First-principles data

compound & case & theory & remark & result \\
\hline
Al-site Cu at the [1$\bar{1}$0] symmetric tilt Σ3 (111) grain boundary in CsCl-type NiAl & solute replacing Al at 1.8 Å from the GB plane, coverage of 1 atom per 0.57 nm² & DFT-r2SCAN & not checked against measurements & energy change on moving the solute from a substitutional site in bulk NiAl to the segregation site 0.13 eV \\
Cl substituting for Al at the NiAl(110)/Ta-terminated WC-type TaN(0001) coincidence interface & Γ = 1/1.51 atoms/nm², 13:20 interface supercell, twisted by 16.1°, TaN lattice strained 1.5% and -0.6% & DFT-r2SCAN & not checked against measurements; an idealized interface, with no sites tried inside the TaN; the solute relaxes over 1 Å off that site & solute binding energy at the most stable site relative to a substitutional site in bulk NiAl, negative if bound -1.90 eV \\
NiAl(110)/O-terminated α-quartz SiO$_2$(0001) coincidence interface with Ti substituted on Ni sites & substitutional on Ni (1.4 Å from the interface plane, one solute per 1.74 nm²), 15:8 commensurate cells, misorientation 30°, SiO$_2$ strains 2.9% and 0.8% & DFT-r2SCAN & not checked against measurements; an idealized interface, with no sites tried inside the SiO2; the partner has distorted & energy change on moving the solute from a substitutional site in bulk NiAl to the segregation site -2.99 eV \\
Cl_Ni substitutional defect at the coincidence-site interface of NiAl(110) and cubic (3C) SiC(111) with Si termination & Γ = 1/1.16 atoms/nm², 10:14 interface supercell, twisted by 10.9°, SiC lattice strained 1.4% and -0.6% & RPBE & not checked against measurements; an idealized interface, with no sites tried inside the SiC & solute binding energy at the most stable site relative to a substitutional site in bulk NiAl, negative if bound -2.36 eV \\